{"compound": "HF/H3PO4 attack on the Si–N bond of Si(OSiH3)(NH2)2–NHSiH3 (SiON cluster model) in water", "system": "3 extra explicit H2O, [preassociated etchant] = 1 M, associative mechanism", "method": "PBE0-D3(BJ)/SMD//B3LYP-D4", "remark": "this method missed its lab check", "Gibbs energy of the first transition state relative to the separated reactants (Si-F forms, 25 °C) [kJ/mol]": 1.1, "Gibbs energy of the first intermediate relative to the separated reactants (adduct, 25 °C) [kJ/mol]": -50.6, "Gibbs energy of the second intermediate relative to the separated reactants (adduct, 25 °C) [kJ/mol]": -72.3, "Gibbs energy of the third transition state relative to the separated reactants (Si-O forms, 25 °C) [kJ/mol]": -33.5, "Gibbs energy of the third intermediate relative to the separated reactants (adduct, 25 °C) [kJ/mol]": -65.1, "Gibbs energy of the fourth transition state relative to the separated reactants (2 H transfers, 25 °C) [kJ/mol]": -58.8}
{"compound": "lateral P transport along the coincidence interface of the (111) face of Cu with the Si-terminated (111) face of 3C-SiC", "system": "13:9 coincidence cell, rotation angle 13.9°, SiC strained by -1.4% and -1.4%", "method": "RPBE", "remark": "the same calculation in r2SCAN missed its lab check; an idealized interface", "migration barrier of the pair of substitutional P and a vacancy on Cu sites (along [-101]) [eV]": 1.18, "migration barrier of the pair of substitutional P and a vacancy on Cu sites (along [1-21]) [eV]": 1.18}
{"compound": "gaseous CoO(CH2CHCH2)(CO)2", "method": "ωB97M-V//ωB97X-D3(BJ)", "remark": "a species has a lower, rearranged form", "ground-state spin multiplicity": 3}
{"compound": "alpha-quartz SiO2", "space_group": "P3221", "system": "Tc on Si's site, charge -1, spin 2, about C2 symmetry, nucleus: Si with 4 O at 1.58 to 1.63 Å, 3.19 Å from the atom with the most spin, mean of 2 alike", "method": "DD-PBE0 on HSE06 geometries", "net spin on the atom (in its Voronoi cell) [electrons]": 0.009}
{"compound": "AlN", "system": "nitrogen-boron pair (N_i–B_Al), charge 0, spin 1/2, about Cs symmetry, nucleus: Al with 5 N at 1.86 to 2.28 Å, 2.28 Å from the atom with the most spin, mean of 2 alike", "method": "PBEsol on HSE06 geometries", "quadrupole coupling eQVzz/h of ²⁷Al [MHz]": 9.44, "net spin on the atom (in its Voronoi cell) [electrons]": 0.022}
{"compound": "amorphous-phase Hf2Si2O5N2", "system": "reaction Si-N + HBr → Si-Br + H-N of one molecule with one Si-N bond, at one 1.78 Å bond picked for a low product and as typical, with the attacked Si bonded to 3 O and 1 N, and the leaving N to 3 Si at angles of 116° and 120° to the bond", "method": "r2SCAN on r2SCAN+rVV10 geometries", "remark": "the same calculation in r2SCAN+rVV10 missed its lab check on reaction energies; a learned potential made the glass; the search is unsure in glasses with a metal; the molecule falls apart with next to no barrier", "reaction energy (from the free gas and the empty glass, negative if favourable) [eV]": -0.13}
{"compound": "Ti-site P in amorphous Ti35Al15N50", "system": "arithmetic mean over sites", "method": "r²SCAN", "remark": "a learned potential made the glass", "Bader charge of P [e]": 1.88, "Bader volume of P [Å³]": 10.1, "magnetic moment of P [μB]": 0, "distance from P to its nearest atom [Å]": 1.68}
{"compound": "clean bixbyite In2O3(111) surface", "system": "O atom (bonded to H and C, and to In of the surface; donating an H bond to O) of intact adsorbed acetylacetone (enol), surface coverage 0.56 nm⁻²", "method": "r2SCAN ΔSCF on r2SCAN+rVV10 geometries", "remark": "at best metastable, as a reacted form is lower", "core-level O 1s binding energy (from the vacuum level of the adsorbate-free surface, calibrated to one measured line) [eV]": 537.36, "core-level O 1s binding-energy shift (relative to the substrate's own line) [eV]": 2.42, "initial-state part of the O 1s shift (relative to the substrate's own line) [eV]": 1.05, "final-state (screening) part of the O 1s shift (relative to the substrate's own line) [eV]": 1.37}
{"compound": "α-Al2O3(0001) originally bare, then O → 2 F substitution at 5.1 per nm²", "system": "recoil ejection of AlF from the surface, AlF (bridging ligands included) given a 16.07 eV kick normal to and out of the surface, 2 Al-O, 2 Al-F and 1 F-Al bonds to the surface, Al lying 1.70 Å below the top atom, 1.37 nm² lateral cell, 0 K, one MD run, desorbing fragment = kicked atoms with retained ligands, minus any that broke loose", "method": "r2SCAN molecular dynamics", "kinetic energy of the departing fragment along the normal (at 76.22 fs) [eV]": 2.91, "kinetic energy of the departing fragment along the normal (at 92.31 fs) [eV]": 1.93, "kinetic energy of the departing fragment along the normal (at 114.27 fs) [eV]": 0.70, "kinetic energy of the departing fragment along the normal (at 153.56 fs) [eV]": 0.78}
{"compound": "reaction between adsorbed Al(N(CH3)2)2 and adsorbed NiCl2 yielding Al(N(CH3)2)2Cl and NiCl adsorbates on aluminum-terminated NiAl(100)", "method": "rev-vdW-DF2", "remark": "this method puts whole depositions too far uphill", "reaction energy (each species adsorbed separately) [eV]": -0.32}
{"compound": "Cl diffusion along the Σ5 (210)[001] symmetric tilt grain boundary in fcc Ag", "method": "r²SCAN", "remark": "this method missed its lab check; may depend on the cell's width", "activation energy in the easiest direction minus the bulk's [eV]": -0.58, "activation energy in the easiest direction minus the bulk's, plus the segregation energy [eV]": -1.22}
{"compound": "MgO", "system": "mercury dopant on a magnesium site (Hg_Mg), total magnetic moment 1 μB for q = +1 and 0 μB for q = 0", "method": "HISS", "remark": "such values missed their lab check", "emission width at 0 K (electron capture at charge +1) [eV]": 0.74}
{"compound": "Ni diffusion along the (10-12)[1-210] symmetric tilt grain boundary in hcp Ru", "method": "RPBE", "remark": "the same calculation in r2SCAN missed its lab check; may depend on the cell's width", "activation energy in the easiest direction minus the bulk's [eV]": -0.83, "activation energy in the easiest direction minus the bulk's, plus the segregation energy [eV]": -1.31}
{"compound": "O4SnZn2", "space_group": "P4122, #91", "system": "indium dopant on a tin site (In_Sn), at the chemical-potential limit giving the lowest formation energy, Δμ(In) = -2.98 eV, Δμ(Sn) = -3.41 eV (elemental references)", "method": "r2SCAN with HSE06 band edges + a polaron self-interaction correction", "remark": "not checked against measurements", "formation energy with Fermi level at valence band top (charge 0) [eV]": 1.91}
{"compound": "monoclinic HfO2", "space_group": "P21/c, #14", "system": "tungsten-silicon pair (W_Hf–Si_Hf), net magnetization 1 μB (q = +1), 2 μB (q = 0), metastable geometry for q = 0", "method": "r²SCAN", "remark": "such energies were too low in their lab check", "vertical emission energy if radiative (electron capture at charge +1) [eV]": 0.40, "vertical photoionization energy (electron release from charge 0) [eV]": 2.17}
{"compound": "Si", "system": "oxygen-aluminum pair (O_i–Al_Si), total magnetic moment 1 μB for q = 0 and 0 μB for q = -1", "method": "DD-r2SCAN + one-dimensional multiphonon theory with HSE06 coupling", "remark": "one charge is never the lowest (negative U); from an extrapolated curve; near or past the s-wave limit, so it only shows fast capture; such values missed their lab check badly, and real capture can be far faster", "direct multiphonon capture cross-section at 300 K (hole capture at charge -1) [cm²]": 6.1e-13}
{"compound": "BN", "space_group": "F-43m, #216", "system": "boron interstitial (B_i), total magnetic moment 0 μB for q = +3 and 1 μB for q = +2", "method": "HISS", "remark": "one charge is never the lowest (negative U)", "mass-weighted displacement ΔQ between the charge states (+3/+2) [amu^½ Å]": 2.37, "largest displacement of an atom between the charge states (+3/+2) [Å]": 0.65}
{"compound": "HfO4Zr", "space_group": "P21, #4", "system": "cadmium dopant on a zirconium site (Cd_Zr), ordered alloy", "method": "r²SCAN", "remark": "this charge state isn't settled", "Bader charge of the Cd atom (defect charge +1) [e]": 1.40}
{"compound": "layered hexagonal polymorph of AlN (kept unbuckled) with magnesium on 18.8% of the metal sites and 6.25% of the nitrogen sites vacant for charge balance", "system": "fully relaxed, single Al39Mg9N45 SQS", "method": "r2SCAN+rVV10", "remark": "not checked against measurements", "energy relative to the wurtzite phase [meV per formula unit]": 79.5}
{"compound": "SiH2Cl2* on Si-terminated PtSi(011) (b < a < c) at a preadsorbed Cl coverage of 6.3 nm⁻²", "system": "supercell area of 1.58 nm²", "method": "rev-vdW-DF2", "remark": "the surface itself rearranges", "net Bader charge on the adsorbate [e]": -0.01, "work function change on adsorption [eV]": 0.22, "highest harmonic wavenumber of the adsorbate [cm-1]": 2220}
{"compound": "4H-CSi", "system": "hydrogen-arsenic pair (H_i–As_Si), quasi-cubic (k) Si site, total magnetic moment 1 μB for q = +1 and 0 μB for q = 0, metastable configuration for q = +1", "method": "DD-r2SCAN", "remark": "one charge is never the lowest (negative U)", "mass-weighted displacement ΔQ between the charge states (+1/0) [amu^½ Å]": 1.02, "largest displacement of an atom between the charge states (+1/0) [Å]": 0.17}
{"compound": "monoclinic (P21/c) HfO2 with Ba on 6.25% of the cation sites and Ta on 12.5% of the cation sites", "system": "stress-free, one quasi-random Hf26Ta4Ba2O64 cell", "method": "r²SCAN", "mean static permittivity (at fixed strain)": 21.0, "lowest principal static permittivity (at fixed strain)": 16.3, "middle principal static permittivity (at fixed strain)": 21.8, "highest principal static permittivity (at fixed strain)": 25.0}
{"compound": "single Au atom adsorbed on W(100)", "method": "GGA-PBEsol", "remark": "the same calculation in r2SCAN+rVV10 missed its lab check on metal adatoms", "adsorption energy from the free atom (negative if bound) [eV]": -4.567}
{"compound": "amorphous indium-zinc oxide (2:1 In:Zn)", "system": "In atom (neighbours O at 2.04, 2.09, 2.15 and 2.38 Å; H at 1.80 Å; nearest metal In at 3.29 Å; 1.68 Å from the defect) at an O vacancy holding one H (charge +1; as H on metal; the missing O was bonded to 3 In; nearest metals In at 1.7 Å, In at 2.0 Å, In at 3.3 Å, Zn at 3.5 Å and In at 3.6 Å)", "method": "HSE06 ΔSCF on r2SCAN geometries", "remark": "not checked against measurements; a learned potential made the glass; includes a lasting rearrangement of the glass; without the cell's charged background, about 0.2 eV higher per unit of positive charge", "core-level In 3d binding-energy shift (relative to its element's mean in the defect-free film) [eV]": -0.12}